{"compound": "In4Ga2As3Sb3", "space_group": "C2, #5", "system": "uniaxial [001] strain of +1.2%", "method": "DFT-r2SCAN", "volume [Å³ per atom]": 29.7}
{"compound": "Sr3Ti2SnO9", "space_group": "P4/mmm, #123", "system": "uniaxial [001] strain of -0.8%", "method": "DFT-PBEsol", "calculated band gap [eV]": 1.84}
{"compound": "W3GeSi5", "space_group": "Cm, #8", "method": "TPSS", "density of states within about 0.2 eV of the Fermi level [states/eV per atom]": 0.105}
{"compound": "AuCuSn8", "space_group": "C222, #21", "system": "uniaxial [010] strain of -1.6%", "method": "vdW-DF-cx", "volume [Å³ per atom]": 24.9}
{"compound": "NiCu7In4", "space_group": "P-3m1, #164", "system": "at a pressure of 16 GPa", "method": "DFT-r2SCAN", "calculated band gap [eV]": 0.00}
{"compound": "BiSbTe3", "space_group": "Cm, #8", "system": "at a pressure of 1 GPa", "method": "DFT (LDA)", "remark": "doubtful", "density of states within about 0.2 eV of the Fermi level [states/eV per atom]": 0.070}
{"compound": "rutile GeO2", "space_group": "P4_2/mnm, #136", "experiment": "density = 6.28 g/cm³ (argutite, from X-ray cell), a = 4.39, c = 2.86 Å (rutile)", "method": "DFT-PBEsol", "density [g/cm³]": 6.144, "mean distance to the nearest neighbour [Å]": 1.885, "lattice constant a [Å]": 4.426, "lattice constant c [Å]": 2.887, "mean distance from the Ge site to its 6 nearest neighbours [Å]": 1.896}
{"compound": "LaYIn2O6", "space_group": "P3m1, #156", "method": "DFT-PBEsol", "density [g/cm³]": 6.866, "mean distance to the nearest neighbour [Å]": 2.263, "lattice constant a [Å]": 3.651, "lattice constant c [Å]": 11.59, "mean distance from the In site to its 4 nearest neighbours [Å]": 2.201}
{"compound": "TiTaRuCu", "space_group": "F-43m, #216", "system": "at a pressure of 6 GPa", "method": "DFT-PBE", "lowest optical phonon at the zone centre (negative if imaginary) [cm⁻¹]": 130.2}
{"compound": "Sn3S4Se2", "system": "sheet, +0.5% biaxial strain in its plane", "method": "HSE06@PBE", "calculated band gap [eV]": 1.79}
{"compound": "ZrReS2Te2", "space_group": "P-6m2, #187", "system": "using the MoReS2Te2 cell parameters", "method": "optB88-vdW", "calculated band gap [eV]": 0.00}
{"compound": "MoSiC2", "space_group": "P3m1, #156", "method": "DFT-PBE", "density of states within about 0.2 eV of the Fermi level [states/eV per atom]": 0.422}
{"compound": "SrMgB8", "space_group": "Pmn2_1, #31", "method": "DFT-r2SCAN", "density of states within about 0.4 eV of the Fermi level [states/eV per atom]": 0.023}
{"compound": "TaMo", "space_group": "Cmmm, #65", "method": "DFT-PBE", "transverse speed of sound in a polycrystal [km/s]": 2.394, "elastic Debye temperature [K]": 312.1}
{"compound": "B2 CsI", "experiment": "Poisson's ratio = 0.27 (cubic, polycrystal, 293 K), longitudinal speed of sound = 2.225 km/s (CsCl type, 286 K, Hill average of single-crystal elastic constants, ultrasonic pulse), transverse speed of sound = 1.276 km/s (CsCl type, 286 K, Hill average of single-crystal elastic constants, ultrasonic pulse), Debye temperature = 101 K (calorimetric, approximate high-temperature limit)", "method": "r2SCAN+D3(BJ)", "Poisson's ratio (Hill average)": 0.239, "longitudinal speed of sound in a polycrystal [km/s]": 2.330, "transverse speed of sound in a polycrystal [km/s]": 1.364, "elastic Debye temperature [K]": 124.2}
{"compound": "TiPtS2Se2", "space_group": "C2/m", "method": "r2SCAN+rVV10", "remark": "doubtful: it includes the strain energy of another functional's geometry", "energy of formation [eV per atom]": -0.88}